First-principles data

According to r2SCAN+rVV10, C$_{14}$H$_{26}$MgO$_{20}$S$_{2}$ (P-1, #2) has a formation energy of -0.87 eV per atom.
According to r²SCAN, MgVNi$_{14}$ (P4/mmm, #123) has a formation energy of -0.05 eV per atom.
According to r2SCAN+rVV10, BaLaMnTe4 (P21/m) has a formation energy of -1.44 eV per atom.
According to r²SCAN, Sc$_{5}$FeZn$_{4}$ (P4/mmm, #123) has a formation energy of -0.31 eV per atom.
At the r²SCAN level, CaMg3Si4O12 (C2) shows a formation energy of -3.12 eV per atom.
At the r²SCAN level, BaCu2GaSn (P4/nmm) shows a formation energy of -0.28 eV per atom.
At the r2SCAN+rVV10 level, Y$_{3}$SbS (Pnma, #62) shows a formation energy of -1.50 eV per atom.
At the r²SCAN level, Y$_{6}$Pd$_{2}$C (P2$_{1}$/c, #14) shows a formation energy of -0.55 eV per atom.
At the r²SCAN level, Sc2Zn16Al (R3m) shows a formation energy of -0.21 eV per atom.
At the r²SCAN level, La4Ir2Sn (Cmcm) shows a formation energy of -0.79 eV per atom.
At the r²SCAN level, Zr5Fe3 (P4/mmm) shows a formation energy of 0.00 eV per atom.
At the r2SCAN+rVV10 level, Tl2YAcS4 (P2/m) shows a formation energy of -1.70 eV per atom.